With ωB97X-D3(BJ), we obtain for gaseous Mg(NH2)(NHtBu)⁺ (doublet, cation of: amido(tert-butylamido)magnesium) a shortest Mg–N bond length (central atom to ligand) of 1.851 Å, a longest Mg–N distance from the central atom to a ligand of 2.054 Å and an angle N-Mg-N of 177 deg.